Calculated properties

According to DFT (r2SCAN), Hf6Ti5N12 (R-3m, #166) has an energy of formation of -1.8 eV per atom.

According to optB86b-vdW, PrTe2Se (Cmcm, #63) has an energy of formation of -1.2 eV per atom.

According to DFT (r2SCAN), Ti2Co2Ga10H (I4mm, #107) (NSP calculation) has an energy of formation of -0.2 eV per atom.

At the HSE06+D3 level, Nb6Mo3O18(SeO3)4(SeO4)2 (Cm, #8) shows an energy of formation of -1.7 eV per atom.

At the r2SCAN+rVV10 level, HfPtPb (Cmcm, #63) shows an energy of formation of -0.5 eV per atom.

At the r2SCAN+rVV10 level, AlOBr (Pmmn, #59) shows an energy of formation of -2.4 eV per atom.

According to DFT (r2SCAN), Pb8Zn3F22 (P21/c) has an energy of formation of -2.6 eV per atom.

At the DFT (r2SCAN) level, LiCaH3 (Pm-3m, #221) shows an energy of formation of -0.6 eV per atom.

At the DFT (r2SCAN) level, RhH (Fm-3m) shows an energy of formation of 0.1 eV per atom.

At the r2SCAN+rVV10 level, HfGe2N4 (R-3m, #166) (NSP calculation) shows an energy of formation of -0.7 eV per atom.

At the DFT (r2SCAN) level, RhPtGe2 (Pmn21) shows an energy of formation of -0.6 eV per atom.

At the DFT (r2SCAN) level, PrNiGe (P4/nmm) shows an energy of formation of -0.7 eV per atom.

At the DFT (r2SCAN) level, Ca2MgSb2 (Pnma, #62) shows an energy of formation of -1.1 eV per atom.

According to DFT (r2SCAN), LaYAl2O6 (Imm2, #44) has an energy of formation of -3.6 eV per atom.

According to DFT (r2SCAN), SrAgSF (Cmme) has an energy of formation of -2.3 eV per atom.

According to DFT (r2SCAN), La2Ru2Al (C2/c, #15) has an energy of formation of -0.4 eV per atom.

At the DFT (r2SCAN) level, CaRuCdH6 (F-43m) shows an energy of formation of -0.4 eV per atom.

At the DFT (r2SCAN) level, Zr3Mo7S18 (Cm) shows an energy of formation of -1.2 eV per atom.

According to DFT (r2SCAN), SrLaAlO4 (Cmcm, #63) has an energy of formation of -3.4 eV per atom.

According to DFT (LDA), VCr4Ge3 (I4/mcm, #140) has an energy of formation of -0.1 eV per atom.

According to DFT (r2SCAN), Ni2IrPt2 (I4mm) has an energy of formation of 0.0 eV per atom.

According to DFT (r2SCAN), LaSBr (P2_1/c, #14) has an energy of formation of -2.5 eV per atom.

At the rev-vdW-DF2 level, LiClO3 (R-3, #148) shows an energy of formation of -0.7 eV per atom. In experiments on LiClO3 (phase not stated), the formation enthalpy is -87.36 kcal/mol.

At the DFT (r2SCAN) level, BaZnCl4 (Pnna, #52) shows an energy of formation of -2.2 eV per atom.

At the DFT (PBE) level, NaLiCaI4 (P2/m, #10) shows an energy of formation of -1.4 eV per atom.

According to DFT (r2SCAN), CaMgF4 (C2/c, #15) has an energy of formation of -4.0 eV per atom.

According to DFT (r2SCAN), K4NaAlS4 (I222, #23) has an energy of formation of -1.4 eV per atom.

According to DFT (r2SCAN), pyrochlore Sc2Si2O7 has an energy of formation of -3.4 eV per atom.

At the r2SCAN+rVV10 level, Ga2HfZrSe2 (P4mm, #99) shows an energy of formation of -1.1 eV per atom.

According to optB86b-vdW, HfTiSe4 (P2/m, #10) has an energy of formation of -1.2 eV per atom.

According to DFT (r2SCAN), BaBe3O4H (Pmn2_1, #31) has an energy of formation of -2.6 eV per atom.

According to r2SCAN+rVV10, Ce3B2C3 (Cmmm) has an energy of formation of -0.4 eV per atom.